## substitutional B at the Σ5 (310)[001] symmetric tilt grain boundary in diamond-structure Si, Si-site substitution at 3.5 Å from the boundary plane, charge 0, 0.94 nm² per solute atom
r2SCAN meta-GGA results
remark: not checked against measurements; a carrier is delocalized, so it depends on the cell's size
impurity segregation energy with respect to the substitutional position in bulk Si (negative = attractive): -0.04 eV